We ran r2SCAN+rVV10 on Au1 Bi1 [Fm-3m] and found that its mean Bader basin volume (Au) is 25.4 Å³ and its mean Bader basin volume (Bi) is 24.6 Å³.
When Na1 O5 Sb1 Ti1 [C2/c] is calculated with r2SCAN meta-GGA, the mean Bader basin volume (Na) is 8.9 Å³, the mean Bader basin volume (Ti) is 8.3 Å³, the mean Bader basin volume (Sb) is 8.7 Å³ and the mean Bader basin volume (O) is 15.8 Å³.
When VIr3Ga2 [P4/mmm] is calculated with r2SCAN meta-GGA, the mean Bader basin volume (V) is 9.2 Å³, the mean Bader basin volume (Ir) is 18.1 Å³ and the mean Bader basin volume (Ga) is 9.8 Å³.
When Pt1 Rb1 Si1 [Cmce] is calculated with r2SCAN meta-GGA, the mean Bader basin volume (Rb) is 30.0 Å³, the mean Bader basin volume (Pt) is 37.5 Å³ and the mean Bader basin volume (Si) is 19.6 Å³.
We ran r2SCAN+rVV10 on Ce1 Cl4 H2 Pu1 [P-6m2] and found that its mean Bader basin volume (Ce) is 18.5 Å³, its mean Bader basin volume (Pu) is 19.1 Å³, its mean Bader basin volume (H) is 7.4 Å³ and its mean Bader basin volume (Cl) is 29.6 Å³.
We ran r2SCAN meta-GGA on C3 Nb4 [R3m] and found that its mean Bader basin volume (Nb) is 13.3 Å³ and its mean Bader basin volume (C) is 11.4 Å³.
We ran r2SCAN+U+rVV10 on Al2 Br8 Ti1 [C2/c] and found that its mean Bader basin volume (Al) is 5.4 Å³, its mean Bader basin volume (Ti) is 12.9 Å³ and its mean Bader basin volume (Br) is 38.9 Å³.
When Pd1 Ru5 Ta6 [Immm] is calculated with r2SCAN meta-GGA, the mean Bader basin volume (Ta) is 13.7 Å³, the mean Bader basin volume (Ru) is 18.1 Å³ and the mean Bader basin volume (Pd) is 17.2 Å³.
When HfZr3Bi2 [Cmmm] is calculated with r2SCAN meta-GGA, the mean Bader basin volume (Hf) is 21.7 Å³, the mean Bader basin volume (Zr) is 19.0 Å³ and the mean Bader basin volume (Bi) is 30.2 Å³.
We ran r2SCAN meta-GGA on Ag1 Ba2 Sn1 [Fm-3m] and found that its mean Bader basin volume (Ba) is 30.1 Å³, its mean Bader basin volume (Ag) is 36.5 Å³ and its mean Bader basin volume (Sn) is 49.1 Å³.
When WMn2Ni9 [P4/mmm] is calculated with r2SCAN meta-GGA, the mean Bader basin volume (W) is 13.3 Å³, the mean Bader basin volume (Mn) is 10.2 Å³ and the mean Bader basin volume (Ni) is 11.4 Å³.
When As2 Nb2 V3 [C2/m] is calculated with r2SCAN meta-GGA, the mean Bader basin volume (Nb) is 16.5 Å³, the mean Bader basin volume (V) is 11.7 Å³ and the mean Bader basin volume (As) is 19.3 Å³.
We ran r2SCAN meta-GGA on Fe1 Ge1 Li1 Nb1 [F-43m] and found that its mean Bader basin volume (Li) is 2.7 Å³, its mean Bader basin volume (Nb) is 15.2 Å³, its mean Bader basin volume (Fe) is 14.2 Å³ and its mean Bader basin volume (Ge) is 18.3 Å³.
When Y3PoI7 [P3m1] is calculated with r2SCAN+rVV10, the mean Bader basin volume (Y) is 16.2 Å³, the mean Bader basin volume (Po) is 51.1 Å³ and the mean Bader basin volume (I) is 49.9 Å³.
When As1 Au1 Ba1 Sr1 [F-43m] is calculated with r2SCAN+rVV10, the mean Bader basin volume (Ba) is 25.9 Å³, the mean Bader basin volume (Sr) is 19.9 Å³, the mean Bader basin volume (Au) is 33.7 Å³ and the mean Bader basin volume (As) is 37.0 Å³.
We ran r2SCAN meta-GGA on Nb5Ir [Cmmm] and found that its mean Bader basin volume (Nb) is 16.2 Å³ and its mean Bader basin volume (Ir) is 22.3 Å³.
When La7TcBr12 [R-3] is calculated with r2SCAN+rVV10, the mean Bader basin volume (La) is 24.1 Å³, the mean Bader basin volume (Tc) is 34.4 Å³ and the mean Bader basin volume (Br) is 40.9 Å³.
When HfGeS [I4/mmm] is calculated with r2SCAN meta-GGA, the mean Bader basin volume (Hf) is 13.0 Å³, the mean Bader basin volume (Ge) is 18.4 Å³ and the mean Bader basin volume (S) is 20.8 Å³.
We ran r2SCAN meta-GGA on Ga2 Ir5 La2 [R-3m] and found that its mean Bader basin volume (La) is 19.6 Å³, its mean Bader basin volume (Ir) is 20.0 Å³ and its mean Bader basin volume (Ga) is 11.9 Å³.
We ran r2SCAN meta-GGA on Mg1 Ni14 Ta1 [P4/mmm] and found that its mean Bader basin volume (Mg) is 4.7 Å³, its mean Bader basin volume (Ta) is 12.4 Å³ and its mean Bader basin volume (Ni) is 11.6 Å³.
When Al3 Pt12 Sb1 [P4/mmm] is calculated with r2SCAN meta-GGA, the mean Bader basin volume (Pt) is 17.7 Å³, the mean Bader basin volume (Al) is 5.2 Å³ and the mean Bader basin volume (Sb) is 14.8 Å³.
We ran r2SCAN meta-GGA on Ag1 Cs1 F6 In1 [Imma] and found that its mean Bader basin volume (Cs) is 41.3 Å³, its mean Bader basin volume (Ag) is 15.4 Å³, its mean Bader basin volume (In) is 11.1 Å³ and its mean Bader basin volume (F) is 16.5 Å³.
We ran r2SCAN meta-GGA on Ca2 Ga1 N1 Ru1 [P4/mmm] and found that its mean Bader basin volume (Ca) is 13.1 Å³, its mean Bader basin volume (Ru) is 24.3 Å³, its mean Bader basin volume (Ga) is 30.1 Å³ and its mean Bader basin volume (N) is 12.4 Å³.
We ran r2SCAN+rVV10 on Cs1 Hg1 Li1 S2 [Cmme] and found that its mean Bader basin volume (Cs) is 36.9 Å³, its mean Bader basin volume (Li) is 3.7 Å³, its mean Bader basin volume (Hg) is 25.3 Å³ and its mean Bader basin volume (S) is 34.3 Å³.
When Mg1 Pd4 Ta1 [C2/m] is calculated with r2SCAN meta-GGA, the mean Bader basin volume (Mg) is 5.5 Å³, the mean Bader basin volume (Ta) is 13.6 Å³ and the mean Bader basin volume (Pd) is 18.5 Å³.
When Cu5 Ga1 Sc6 [Cmmm] is calculated with r2SCAN meta-GGA, the mean Bader basin volume (Sc) is 11.7 Å³, the mean Bader basin volume (Cu) is 22.4 Å³ and the mean Bader basin volume (Ga) is 25.1 Å³.
When Fe2 Ga1 Mg3 [Fd-3m] is calculated with r2SCAN meta-GGA, the mean Bader basin volume (Mg) is 9.0 Å³, the mean Bader basin volume (Fe) is 27.9 Å³ and the mean Bader basin volume (Ga) is 21.1 Å³.
We ran r2SCAN meta-GGA on Co1 Ni1 [Pmmn] and found that its mean Bader basin volume (Co) is 10.5 Å³ and its mean Bader basin volume (Ni) is 10.7 Å³.
We ran r2SCAN+U on NaFeZr2F11 [C2/m] and found that its mean Bader basin volume (Na) is 8.4 Å³, its mean Bader basin volume (Fe) is 9.8 Å³, its mean Bader basin volume (Zr) is 9.5 Å³ and its mean Bader basin volume (F) is 15.9 Å³.
When Ba1 Rh2 Zn1 [Pmmn] is calculated with r2SCAN meta-GGA, the mean Bader basin volume (Ba) is 30.0 Å³, the mean Bader basin volume (Rh) is 23.5 Å³ and the mean Bader basin volume (Zn) is 17.9 Å³.
When Au1 Cu1 La2 [Amm2] is calculated with r2SCAN meta-GGA, the mean Bader basin volume (La) is 25.1 Å³, the mean Bader basin volume (Cu) is 24.9 Å³ and the mean Bader basin volume (Au) is 31.3 Å³.
We ran r2SCAN+rVV10 on Cs3 Mg2 Pa1 S6 [C2/m] and found that its mean Bader basin volume (Cs) is 33.4 Å³, its mean Bader basin volume (Mg) is 6.1 Å³, its mean Bader basin volume (Pa) is 18.7 Å³ and its mean Bader basin volume (S) is 31.5 Å³.